## 4H-SiC, vacancy-fluorine pair (Va_Si–Fᵢ), 4H polytype, charge -2, spin 1/2, on the quasi-cubic site of Si, about Cs symmetry, nucleus: C with 3 Si at 1.82 to 1.83 Å, with the most spin
HSE06 results
¹³C Fermi contact term a: 94.9 MHz
¹³C anisotropic hyperfine parameter b (A∥ = a + 2b): 61.0 MHz
site spin magnetisation (Voronoi-cell integration): 0.669 electrons
spin-up minus spin-down s occupation in the atom's PAW sphere: 0.025 electrons
l = 1 component of the spin population in the atom's PAW sphere: 0.345 electrons